Within PBEsol on HSE06 geometries, a Ge–vacancy defect pair (Ge_Zr–V_O) in monoclinic ZrO₂ (charge +1, spin 1/2, on the O site with 3 Zr at a mean 2.09 Å, about C1 symmetry, nucleus: Zr with 7 O at 2.06 to 2.28 Å, 3.72 Å from the atom with the most spin) (remark: this charge is never the stable one) is found to have a ⁹¹Zr quadrupole coupling constant CQ of -20.5 MHz and a net unpaired spin inside the atomic Voronoi polyhedron of 0.006 electrons.